DFT results

- amorphous InGaZnO4 (cooled at 270 K/ps), O atom (bonded to 3 In; 2.48 Å from the defect) at an O vacancy holding two H (charge +2; as one H on metal and a hydroxyl; the missing O was bonded to 2 In and 1 Ga; nearest metals Ga at 1.8 Å, In at 2.4 Å, Zn at 2.9 Å, In at 3.0 Å and In at 3.7 Å): r²SCAN (remark: such values missed their lab check; a learned potential made the glass) quadrupole coupling C_Q of ¹⁷O 5.23 MHz, field-gradient asymmetry η 0.10